Crystal & Space group & Case & Theory & Result \\
\hline
PtTa3 & #223 & - & MACE-MPA-0 (machine-learned potential) & longitudinal wave speed cL in a polycrystal 4.981 km/s; transverse sound velocity vt of the polycrystalline aggregate 2.421 km/s; Debye characteristic temperature from elastic data 314.5 K \\
HfTe2 & #186 & under biaxial strain of -2% in the (0001) plane & LAK & density of states within about 0.2 eV of the Fermi energy 0.246 states/eV per atom \\
Co2RuZrC & #123 & - & r2SCAN meta-GGA & calculated VBM–CBM gap 0.00 eV \\
Al5Ag2 & #12 & - & r2SCAN meta-GGA & density of states within about 0.2 eV of the Fermi energy 0.307 states/eV per atom \\
AlIn4P3Sb2 & #44 & at 6 GPa & HSE06 hybrid DFT & maximum distance from Sb to its first-shell neighbors 2.702 angstrom; relative volume variation -7.914 % \\
InScN2 & #141 & at 5 GPa & PET-MAD-S 1.6 (machine-learned potential) & direction-averaged lattice contribution to the thermal conductivity at 300 K 17.97 W m⁻¹ K⁻¹; lattice thermal conductivity perpendicular to the c axis at 300 K 18.36 W m⁻¹ K⁻¹; κph ∥ c at 300 K 17.18 W m⁻¹ K⁻¹; average κL at 300 K (isotopically pure) 17.98 W m⁻¹ K⁻¹ \\
InAl4NAs4 & R3m & - & r2SCAN meta-GGA & ΔHf -0.45 eV per atom \\
GeCSi6 & #6 & - & r2SCAN meta-GGA & volume 17.7 Å^3/atom \\